Computed values

* LaY4 [R-3m], (10-11) slab, 9.2 Å thick film: hybrid DFT (HSE06) computed band gap 0.00 eV
* Ag4SbSe4 [C2/m], (110) surface, 14.7 Å film: DFT (LDA) density of electronic states g(E) within roughly 0.2 eV on either side of the Fermi level 0.341 states/eV per atom
* MnCoGe [P63/mmc], (10-10) surface, 3.5 Å film: DFT (r2SCAN) (remark: doubtful) surface energy σ 1.68 J m⁻²
* CoNi2 [Immm], (001) slab, 14.7 Å thick film: hybrid DFT (HSE06) computed band gap 0.00 eV
* HfTi3Nb2N6 [P4/mmm], Zr_Hf center, substituted fraction x = 1/4: BEEF-vdW density of electronic states g(E) within roughly 0.4 eV on either side of the Fermi level 0.437 states/eV per atom
* W3ReS7Se [P3m1], Te_S center (site 7 of 7), substituted fraction x = 1/21: HISS density of electronic states g(E) within roughly 0.4 eV on either side of the Fermi level 0.152 states/eV per atom
* NiCu [C2/m], (001) slab, 11.5 Å thick film: DFT (r2SCAN) (remark: doubtful) WF 4.32 eV
* CsAgBr2Cl [I4/mmm], Se_Cl center, substituted fraction x = 1/6: hybrid DFT (HSE06) (remark: doubtful: the moment doesn't fit the electron count, so bands are partly filled on this k-mesh) computed width of the largest electronic gap close to EF 2.134 eV, computed HOMO-LUMO gap 0.000 eV, net spin magnetisation per cell 2.5 μ_B, maximum atom-resolved spin moment 0.571 μ_B
* TaNbCo3Al3 [P4mm], neutral Ta_Nb center, 32-atom simulation cell, with respect to the elemental phases: DFT (r2SCAN) E_form 0.17 eV
* V2MoB4 [Immm], (100) slab, 7.5 Å thick film: OFR2 (remark: doubtful: it includes the strain energy of another functional's geometry) surface energy σ 3.46 J m⁻²
* RhCu2 [P-3m1]: hybrid DFT (HSE06) computed band gap 0.00 eV
* PdAuSn6Sb2 [C2]: hybrid DFT (HSE06) computed band gap 0.00 eV
* Ti6Ga2As [P-62m]: MACE-MPA-0 (machine-learned potential) compression modulus 128 GPa
* Rb2PdH4 [I4/mmm], (100) slab, 9.0 Å thick film: AM05 (remark: doubtful: it includes the strain energy of another functional's geometry) surface energy σ 0.23 J m⁻²
* MnCo2Ga8 [Cmmm]: PBEsol+DMFT largest screened d-shell local moment in the paramagnetic phase 0.828 μ_B, maximum equal-time d-shell moment 2.092 μ_B, quasiparticle mass renormalisation 1.457
* La3FeAl3Si2 [P-62m], (10-10) surface, 12.2 Å film: hybrid DFT (HSE06) (remark: doubtful: it includes the strain energy of another functional's geometry) surface energy σ 1.06 J m⁻²
* Ag6GeSO8 [I41/amd]: mBEEF (remark: doubtful: it includes the strain energy of another functional's geometry) E_f -0.93 eV atom⁻¹
* MgRuCoSi [F-43m], (110) slab, 12.3 Å thick film: r2SCAN+rVV10 density of electronic states g(E) within roughly 0.2 eV on either side of the Fermi level 0.659 states/eV per atom
* Ge11Si [C2], As_Si center, substituted fraction x = 1/4: DFT (r2SCAN) unit cell dimension a 5.672 Å, b lattice parameter 17.04 Å, unit-cell parameter c 5.677 Å, average of the 4 shortest interatomic distances from the doping site 2.510 Å, ΔV_atom/V_atom 1.430 %
* Sr2Pd2Ga [Fdd2], (100) slab, 10.1 Å thick film: PET-OMAD-S (machine-learned potential) surface energy σ 0.82 J m⁻²
* ilmenite ZnSnO3, (10-11) slab, 8.7 Å thick film: hybrid DFT (HSE06) E_vac − E_VBM 7.91 eV
* Ti4Ru [R-3m], (10-10) surface, 5.1 Å film: hybrid DFT (HSE06) computed band gap 0.00 eV
* Cd3Zn2S2Te3 [Imm2], (100) surface, 8.6 Å film: HISS E_vac − E_VBM 5.87 eV
* Ga8TeSe4S3 [P3m1], Sn substituting for Ga (site 1 of 8), 1 in 24: TM (remark: doubtful) net spin magnetisation per cell 0.250 μ_B, maximum atom-resolved spin moment 0.057 μ_B